BaAl3(HPO4)(PO4)(OH)6 (Cm): calculated and measured properties

### Density
| source | value | notes |
|---|---|---|
| lab | 3.41 g/cm³ | gorceixite, calculated from cell, X-ray |
| r2SCAN+rVV10 | 3.44 g/cm³ | calculated |